First-principles data

vacant O site near the interface of SiO2 on 4H-SiC (0001) and (000-1), 1.7 Å into amorphous SiO2 from interface 2 (C face, (000-1), of 4H-SiC), site bonded to 2 Si by HSE06 hybrid DFT (remark: one site in one model; one charge is only metastable; this method missed its lab check) -> E(-1/-2) − E_V in terms of the 4H-SiC valence band edge 3.40 eV, (-1/-2) level below E_C of 4H-SiC -0.26 eV, thermodynamic transition level ε(-1/-2) relative to the valence band maximum of amorphous SiO2 5.68 eV, trap depth below the conduction band of amorphous SiO2, -1/-2 transition 1.79 eV